Simulation summary

DFT-r2SCAN gives Ho2Au2Sn (P42/mnm) a states at the Fermi level per eV per atom of its element (Ho 5d) of 0.42, a states at the Fermi level per eV per atom of its element (Au 5d) of 0.036, a states at the Fermi level per eV per atom of its element (Sn 5s) of 0.027 and a states at the Fermi level per eV per atom of its element (Sn 5p) of 0.25.